Simulation summary

La5Mg4In (space group P4/mmm) by r2SCAN -> volume per atom 31.5 A^3/atom
RhPt2Ge (space group P4/mmm) by r2SCAN -> mean Bader charge on platinum atoms -0.36 e, mean Bader charge on rhodium atoms -0.01 e, mean Bader charge on germanium atoms 0.73 e